Calculated properties

ZnSnSb1.792As0.208 (I-42d), randomly mixed alloy
functional: r2SCAN+rVV10
average nearest-neighbor distance d(Zn–Sb): 2.63 Å
average nearest-neighbor distance d(Zn–As): 2.48 Å
average nearest-neighbor distance d(Sn–Sb): 2.82 Å
average nearest-neighbor distance d(Sn–As): 2.66 Å

As1.25Ni0.75Se3 (P21/c), randomly mixed alloy
functional: r2SCAN+rVV10
remark: The cell didn't keep the structure that is given, since its atoms moved up to 1.1 Å from their sites and it was strained by 7%, so its values are those of a distorted form
heat of formation: -0.07 eV atom⁻¹

MgZn4S5 (P3m1), Li substitutional on Mg, site 1a at 0 0 0, in the growth that favours it most
functional: r2SCAN with HSE06 band edges
remark: further charges may be stable
charge-state +1 formation energy (E_F at the VB maximum): 1.54 eV
charge-state 0 formation energy (E_F at the VB maximum): 1.03 eV
charge-state -1 formation energy (E_F at the VB maximum): 1.50 eV

Al2SiO5 (Pnnm), B on Si's site
functional: r2SCAN with HSE06 band edges
(-1/0) charge transition level above the VBM: 2.24 eV
(-1/0) charge transition level below the CBM: 4.59 eV